Calculated properties

* beta-TiCu3, uniaxial strain ∥ [100]: -1.5%: PBEsol density of states N(E) averaged over approximately E_F ± 0.2 eV 0.643 states/eV per atom, strain energy 2.166 meV atom⁻¹, axial stress under uniaxial loading (tensile positive) -3.830 GPa